Simulation summary

MACE-MPA-0 (machine-learned potential) run on CaCoF₄ (I4₁/a), (001)-oriented surface, slab thickness = 8.2 Å finished: specific surface energy = 0.5 J m⁻²
r2SCAN+SOC run on RhPt3Pd3 (R-3), (0001) surface, 9.0 Å film (remark: doubtful: it includes the strain energy of another functional's geometry) finished: specific surface energy = 1.7 J m⁻²
CHGNet 0.3.0 (machine-learned potential) run on Ta₂VO₆ (C2/m), (010)-oriented surface, slab thickness = 3.7 Å finished: specific surface energy = 0.6 J m⁻²
MACE-MPA-0 (machine-learned potential) run on BaIr₂As₂ (I4/mmm), (100)-oriented surface, slab thickness = 6.1 Å finished: specific surface energy = 1.0 J m⁻²
r2SCAN meta-GGA run on PrCrO₄ (I4₁/amd), (110)-oriented surface, slab thickness = 5.1 Å finished: specific surface energy = 0.7 J m⁻²
r2SCAN meta-GGA run on Heusler MnFe₂Ge, (110)-oriented surface, slab thickness = 7.9 Å (remark: doubtful: it includes the strain energy of another functional's geometry) finished: specific surface energy = 1.7 J m⁻²
HSE06 hybrid DFT run on Co8Cu (I4/mmm), (001) surface, 5.2 Å film (remark: doubtful: it includes the strain energy of another functional's geometry) finished: specific surface energy = 1.6 J m⁻²
DFT (PBEsol) run on Ca₈RhAg₂ (C2/m), (110)-oriented surface, slab thickness = 10.0 Å finished: specific surface energy = 0.5 J m⁻²
MACE-MPA-0 (machine-learned potential) run on Mg₂ZnO₃ (Cmc2₁), (100)-oriented surface, slab thickness = 4.9 Å finished: specific surface energy = 1.4 J m⁻²
r2SCAN+SOC run on BaCa₄Zn (P4/mmm), (110)-oriented surface, slab thickness = 8.1 Å (remark: doubtful: it includes the strain energy of another functional's geometry) finished: specific surface energy = 0.4 J m⁻²
vdW-DF3-opt1 run on Zr₄NbN₄ (I4/m), (100)-oriented surface, slab thickness = 14.1 Å (remark: doubtful: it includes the strain energy of another functional's geometry) finished: specific surface energy = 2.4 J m⁻²
MACE-MPA-0 (machine-learned potential) run on Hf₄AlC₂Se (P6̄m2), (112̄0)-oriented surface, slab thickness = 5.0 Å finished: specific surface energy = 1.9 J m⁻²
DFT (PBEsol) run on ordered CaCuAs₀.₅Sb₀.₅ (P6̄m2), (112̄0)-oriented surface, slab thickness = 6.4 Å finished: specific surface energy = 1.1 J m⁻²
optB88-vdW run on PtAgBi₂ (P3̄m1), (101̄0)-oriented surface, slab thickness = 11.5 Å (remark: doubtful: it includes the strain energy of another functional's geometry) finished: specific surface energy = 0.7 J m⁻²
r2SCAN meta-GGA run on AcGaF₆ (R3̄m), (112̄0)-oriented surface, slab thickness = 7.1 Å finished: specific surface energy = 0.4 J m⁻²
HSE06 hybrid DFT run on AgIn₂SbTe₂ (Cmc2₁), (010)-oriented surface, slab thickness = 11.8 Å finished: specific surface energy = 0.2 J m⁻²
HSE12 run on ordered InP₀.₅As₀.₅ (Cm), (010)-oriented surface, slab thickness = 10.6 Å (remark: doubtful: it includes the strain energy of another functional's geometry) finished: specific surface energy = 0.6 J m⁻²
HSE06 hybrid DFT run on Cs₄TlCl₅ (I4), (110)-oriented surface, slab thickness = 22.7 Å finished: specific surface energy = 0.1 J m⁻²
vdW-DF-cx run on Sc₅ZrP₆ (C2/m), (010)-oriented surface, slab thickness = 5.6 Å (remark: doubtful: it includes the strain energy of another functional's geometry) finished: specific surface energy = 1.9 J m⁻²
DFT-LDA run on Nb₂Co (I4/mcm), (101)-oriented surface, slab thickness = 9.6 Å (remark: doubtful: it includes the strain energy of another functional's geometry) finished: specific surface energy = 2.9 J m⁻²
HSE12s run on PoSe₃ (Im3̄m), (001)-oriented surface, slab thickness = 14.7 Å (remark: doubtful: it includes the strain energy of another functional's geometry) finished: specific surface energy = 0.1 J m⁻²
HSEsol run on ZrNbSb (Pnma), (100)-oriented surface, slab thickness = 3.7 Å (remark: doubtful: it includes the strain energy of another functional's geometry) finished: specific surface energy = 2.2 J m⁻²
DFT (PBEsol) run on ordered Mg₀.₂Zn₀.₈Se₀.₈Te₀.₂ (Imm2), (010)-oriented surface, slab thickness = 8.2 Å finished: specific surface energy = 0.4 J m⁻²
MACE-MPA-0 (machine-learned potential) run on ordered Hf₀.₅Ti₁.₅CN (R3m), (112̄0)-oriented surface, slab thickness = 6.1 Å finished: specific surface energy = 2.9 J m⁻²
r2SCAN meta-GGA run on MnAuO₃ (P2₁/m), (100)-oriented surface, slab thickness = 4.4 Å (remark: not the ground state) finished: specific surface energy = 0.6 J m⁻²
r2SCAN+SOC run on SrPd₂Ga (P6₃/mmc), (101̄0)-oriented surface, slab thickness = 11.3 Å (remark: doubtful: it includes the strain energy of another functional's geometry) finished: specific surface energy = 1.2 J m⁻²
SCAN+rVV10 run on YbAuSb (P6₃mc), (101̄0)-oriented surface, slab thickness = 8.1 Å (remark: doubtful: it includes the strain energy of another functional's geometry) finished: specific surface energy = 1.2 J m⁻²
DFT (PBEsol) run on In₂GaSb₃ (C2/m), (110)-oriented surface, slab thickness = 8.6 Å finished: specific surface energy = 0.6 J m⁻²
HSE12s+SOC run on PtZnIn (F4̄3m), (110)-oriented surface, slab thickness = 8.7 Å (remark: doubtful: it includes the strain energy of another functional's geometry) finished: specific surface energy = 1.0 J m⁻²
SevenNet-0 (machine-learned potential) run on Fe₈Co (I4/mmm), (110)-oriented surface, slab thickness = 11.9 Å finished: specific surface energy = 1.6 J m⁻²
DFT-LDA run on Cu₂HgGeSSe₃ (Cm), (010)-oriented surface, slab thickness = 4.0 Å (remark: doubtful: it includes the strain energy of another functional's geometry) finished: specific surface energy = 0.6 J m⁻²
PET-OMat-S (machine-learned potential) run on Pd₅Zn₂Al (I4/mmm), (100)-oriented surface, slab thickness = 6.0 Å finished: specific surface energy = 1.3 J m⁻²